First-principles data

[scalar-relativistic CCSD(T)] K + Xe system (two neutral atoms in free space), collision: head-on, energy: CM frame, electronic state: lowest found (remark: not checked against measurements): minimum internuclear distance at a collision energy of 1000 eV = 0.608 Å, minimum internuclear distance at a collision energy of 3000 eV = 0.4134 Å
[B2GP-PLYP-D3(BJ)//ωB97X-D3(BJ)] gas-phase dissociation ScEtCl2 → ScEtCl + Cl (remark: not checked against measurements): bond dissociation energy D_0 = 5.46 eV
[r²SCAN+rVV10] amorphous SiO2 with 4.1 OH per nm², reaction Ru(PhEt)(Et-chd) → Ru(PhEt)* + Et-chd (Ru(PhEt)(Et-chd) = (1-ethyl-1,4-cyclohexadiene)(ethylbenzene)ruthenium) at a full inhibitor layer of trimethoxy(propyl)silane (bound by Si(nPr)(OMe)3 + H* → SiC5H13O2* + CH4O; 2.8 per nm²), 1.45 nm² cell (remark: not checked against measurements; from a constrained structure, not a true saddle; one patch of a glass that a learned potential made; the slab has a lower form): TS energy relative to separated reactants = 5.40 eV, E_TS(inhibited) − E_TS(uninhibited), each at its best site = 5.09 eV
[DFT-r2SCAN] tantalum silicide (TaSi2) (P6222): mean net Bader charge per Ta atom = 0.94 e, mean net Bader charge per Si atom = -0.47 e
[LAK on r²SCAN geometries] amorphous form of InGaZnO4, interstitial H (charge 0; as H on metal; nearest metals Zn at 1.6 Å, In at 2.0 Å, Zn at 2.5 Å, Zn at 2.7 Å and Ga at 3.0 Å) (remark: not checked against measurements; a learned potential made the glass; the structure isn't a minimum in HSE06; this form is never the stable one in HSE06): overall ESR hyperfine broadening from In, Ga and H nuclei (standard deviation σ) = 22.0 mT, rms width of the whole ESR spectrum from In, Ga and H hyperfine coupling with the dominant nucleus omitted = 10.4 mT, spin PR (fraction of the ~170-atom supercell) = 0.081
[r²SCAN-D4//PBE0-D3(BJ)] the gas-phase reaction CdBr2 → CdBr + Br: bond dissociation enthalpy, ΔH_298 = 331.0 kJ/mol
[DFT-HSE06] 4H-SiC, nearest-neighbor Va(Si)–Ti(Si) pair, 4H polytype, charge -3, spin 1/2, on the hexagonal site of Si and the quasi-cubic site of Si, about C1 symmetry, nucleus: C with 3 Si at 1.83 Å, with the most spin: carbon-13 contact hyperfine coupling = 126 MHz, dipolar part of the ¹³C hyperfine interaction, (A∥ − A_iso)/2 = 60.8 MHz, spin-up minus spin-down electron count in the atom's Voronoi cell = 0.695 electrons, net s-electron spin within the atom's projector augmented-wave sphere = 0.029 electrons, p-projected spin magnetization within the atom's PAW sphere = 0.346 electrons
[r²SCAN+rVV10] thiophene adsorbed on a free monolayer of MoS2, coverage 0.72 per nm², intact (remark: not checked against measurements): adsorption energy, defined as E(adsorbate/surface) − E(surface) − E(free adsorbate) = -0.46 eV
[r²SCAN-D4//ωB97X-D3(BJ)] the product complex of the gas-phase silylation Rh(acac)3 + SiH4 → Rh(SiH3)(acac)2 + Hacac, singlet; Hacac: acetylacetone (enol), acac: acetylacetonate (remark: not checked against measurements): enthalpy change from the free reactants at 298 K = -12.9 kJ/mol
[transition-state theory with Eckart tunneling on ωB97M-V//ωB97X-D3(BJ)] gas-phase silylation reaction HfCl4 + SiH4 → Hf(SiH3)Cl3 + HCl (remark: not checked against measurements): base-10 logarithm of the high-pressure-limit probability of reaction per collision at 100 °C = -31.9, base-10 logarithm of the high-pressure-limit probability of reaction per collision at 200 °C = -25.7, base-10 logarithm of the high-pressure-limit probability of reaction per collision at 300 °C = -21.7, base-10 logarithm of the high-pressure-limit probability of reaction per collision at 400 °C = -18.8
[PBE0-D3(BJ)/SMD//B3LYP-D4 with no outer waters] aqueous conversion of [Fe(NH3)3(H2O)3]²⁺ (octahedral, quintet) to [Fe(NH3)3(H2O)2]²⁺ (trigonal bipyramidal, quintet), any H2O consumed or released counted as liquid water (remark: not checked against measurements): standard Gibbs energy change at 25 °C = 5.0 kJ/mol
[r²SCAN+rVV10] hydrogenated amorphous silicon carbonitride (SiCN:H) with 39% H (modelled as Si36N22C28H54), one NO molecule, at one cell's bottleneck, centred 1.95 Å from the nearest atom of the undisturbed glass, closest contact N to H 2.12 Å (remark: not checked against measurements; the glass is a bond-switching model; the search can miss sites where the gas takes an electron or reacts): permeation barrier (highest point on the lowest-barrier path through the glass, relative to the free gas) = 0.16 eV, diffusion barrier (highest point on the lowest-barrier path through the glass, relative to the lowest-energy site) = 0.46 eV, ZPVE contribution to the permeation energy barrier = 0.04 eV
[HSE06 on r²SCAN geometries] amorphous indium gallium zinc oxide with an atomic ratio of In:Ga:Zn = 5:1:6, In atom (bonded to 5 O; 3.29 Å from the defect) at an O vacancy holding one H (charge +1; as H on metal; the missing O was bonded to 3 In; nearest metals In at 2.1 Å, In at 2.3 Å, In at 2.6 Å, In at 2.9 Å and In at 3.3 Å) (remark: such values missed their lab check, which had only other elements; a learned potential made the glass): quadrupole coupling constant C_Q of ¹¹⁵In = -132 MHz
[RPBE] isolated Cu adatom on Mo(110) with 25% Sn in the top layer (remark: the same calculation in r2SCAN+rVV10 missed its lab check on metal adatoms; the added element's arrangement is assumed): adsorption energy relative to the free atom (negative = bound) = -2.654 eV
[ωB97M-V/SMD//B3LYP-D4 with no outer waters] [Ce(H2PO4)(H2O)7]2+ cation in aqueous media, square antiprismatic, doublet, ligand bound by 1 phosphoryl O, protonated at phosphoryl O ×2; ligand, in any protonation state: phosphate: E_HOMO = -9.189 eV, LUMO energy (may be a diffuse state) = 0.209 eV, implicit solvation energy = -1154.5 kJ/mol, dipole moment μ about the centre of mass = 30.79 D
[a collision-limit estimate on PBE0-D3(BJ)] gas-phase reaction SnEt → Sn + Et (remark: not checked against measurements; spin-orbit coupling is treated only roughly): upper bound on log10(k∞/s⁻¹) at 200 °C = -2.9, upper bound on log10(k∞/s⁻¹) at 300 °C = 0.3, upper bound on log10(k∞/s⁻¹) at 400 °C = 2.6
[DFT (LDA)] 7-layer WSe2 with AbA BcB CaC AbA BcB CaC AbA stacking, sites labeled bottom to top, uppercase for anions and lowercase for cations (remark: not checked against measurements): a (fixed at the monolayer value) = 3.252 Å, electrostatic potential of the top vacuum region relative to the bottom one = -395.6 mV, vertical 2D polarization (up is positive) = -3.503 pC/m
[rev-vdW-DF2] Ni lattice-matched in-plane to an Rh(111) substrate (remark: the same calculation in r2SCAN+rVV10 missed its lab check on wetting): ΔE per atom for adding monolayer 1 from unstrained bulk metal (< 0 for wetting) = 0.11 eV, energy per atom to add ML 2, referenced to strain-free bulk metal = 0.11 eV, energy per atom to add ML 3, referenced to strain-free bulk metal = 0.18 eV, formation energy of the first monolayer per unit area, from the bulk metal and the bare substrate = 0.28 J m-2, energy per atom to bury the first monolayer beneath the top substrate layer = -0.01 eV
[r²SCAN on r²SCAN+rVV10 geometries] clean NiSi(010) surface (indexed in Pnma with b as the shortest axis), O atom (bonded to C) of intact adsorbed CO, adsorbate coverage of 0.89 per nm² (remark: the thin slab distorts; the surface is metastable, as it has a lower form): ground-state QTAIM charge of O = -1.14 e, net Bader charge of the core-ionized oxygen atom, core-hole charge included = -0.72 e, number of electrons gained by the adsorbate on core-hole formation from Bader analysis, which overestimates the charge transfer = 0.90
[DFT-r2SCAN] substitutional Cl at the Al site of the Σ5 (210)[001] symmetric tilt grain boundary in CsCl-type NiAl, replacing aluminum 3.5 Å from the grain-boundary plane, one solute atom for every 0.73 nm² (remark: not checked against measurements): segregation energy E_seg (zero: solute substituting in bulk NiAl, negative: bound) = -0.21 eV
[ωB97M-V//ωB97X-D3(BJ)] gas-phase ligand exchange Cu(dmap)2 + BH3 → CuH(dmap) + BH2OCH(CH2N(CH3)2)(CH3), dmap: 1-dimethylamino-2-propoxide (remark: not checked against measurements): transition-state enthalpy at 298 K (relative to the separated reactants, doublet path, step 2 of 2) = -63.3 kJ/mol
[PBEsol ΔSCF on r²SCAN+rVV10 geometries] NH2/H-terminated AlN(10-10) (one NH2 on each top-layer Al, one H on each top-layer N), F atom (in F5W; bonded to W) of the adsorbed product of the step N-H* + WF6 → N-WF5* + HF, adsorbate coverage of 1.08 per nm² (remark: its lab check passed, but had no case like this; the product may have lower forms): F 1s BE (vs. E_vac of the adsorbate-free surface, one-point calibration to experiment) = 687.35 eV
[r²SCAN+rVV10] Si_B–V_N complex in free-standing monolayer h-BN: ground-state charge for electron chemical potential at midgap = 0.00 e
[ωB97M-V//ωB97X-D3(BJ)] gaseous Nb(SH)2, name: bis(sulfanyl)niobium: multiplicity of the electronic ground state = 4
[r²SCAN with HSE06 band edges] ordered PbZr0.5Ti0.5O3 (R3m), W(i) center (remark: a lower state may be missing): ZPL (h⁺ capture at q = +4) = 1.99 eV, Franck–Condon shift for hole capture at charge +4 = 1.09 eV, mean phonon energy ħω for hole capture at q = +4 = 38 meV, classical barrier ΔE_b for non-radiative hole capture in the +4 charge state = 0.18 eV, emission FWHM at room temperature for hole capture in charge state +4 = 0.61 eV
[DD-r²SCAN] magnesium oxide (MgO) (Fm-3m), nearest-neighbor N(O)–F(O) pair, minimum-energy configuration at every charge state (remark: the pair may not be bound; the supercell may bias an open shell's anisotropy; not checked against measurements): lowest eigenvalue of the elastic dipole tensor in charge state +2, with the Fermi level at the VBM (positive for lattice expansion) = 5.5 eV, middle principal elastic dipole moment at charge +2, Fermi level at VBM (sign convention: positive expands the crystal) = 9.5 eV, highest principal component of the elastic dipole tensor, P_max (charge state +2, Fermi level at the valence band maximum, positive for expansion of the host) = 10.7 eV
[r²SCAN-D4//ωB97X-D3(BJ)] gaseous GeFCl, name: chlorofluorogermylene (remark: this method's mean absolute error is over its lab check's limit): ionisation energy (vertical) = 10.86 eV
[LAK on r²SCAN geometries] amorphous form of In2O3, In atom (neighbours O at 2.11, 2.12, 2.12, 2.14 and 2.33 Å; nearest metal In at 3.19 Å; 3.94 Å from the defect) at an O vacancy holding one H (charge 0; as H on metal; the missing O was bonded to 3 In; nearest metals In at 2.1 Å, In at 2.5 Å, In at 2.5 Å, In at 3.3 Å and In at 3.6 Å) (remark: a learned potential made the glass; it may ionize in a larger cell; this form is never the stable one in HSE06): s-channel spin population in the atom's projector augmented-wave sphere = 0.000 electrons, p-projected spin density integrated over the atomic PAW sphere = 0.001 electrons, d component of the site-projected spin magnetisation (PAW sphere) = 0.005 electrons
[B2GP-PLYP-D3(BJ)//ωB97X-D3(BJ)] the gas-phase dissociative electron attachment e⁻ + WHCl5 → WHCl4 + Cl⁻ (remark: not checked against measurements): thermochemical onset at 0 K = -1.19 eV
[LAK + Boltzmann transport with a constant mean free path] rhodium germanide (Rh2Ge) (Pnma), DFT-r2SCAN optimised structure, b_0 < a_0 < c_0 (remark: not checked against measurements): relative resistivity change in a transverse magnetic field (orbital effect, averaged over three axes, B times mean free path of 100 T nm) = 2.8 %, relative resistivity change in a transverse magnetic field (orbital effect, averaged over three axes, B times mean free path of 1000 T nm) = 63 %, orbital Δρ_∥/ρ_0 averaged over three axes at Bℓ = 100 T·nm = 1.2 %, orbital Δρ_∥/ρ_0 averaged over three axes at Bℓ = 1000 T·nm = 21 %
[optB88-vdW//rev-vdW-DF2] elementary step CCO* + * → C2* + O* on Ru(0001) (remark: not checked against measurements): ΔE of reaction with adsorbates at infinite separation = -0.06 eV
[ωB97X-D3(BJ)] gaseous Ta(NtBu)F⁺, doublet, cation of: (tert-butylimido)fluorotantalum: interatomic distance d(Ta-N) = 1.710 Å, interatomic distance d(Ta-F) = 1.831 Å, bond angle ∠(F–Ta–N) = 105 deg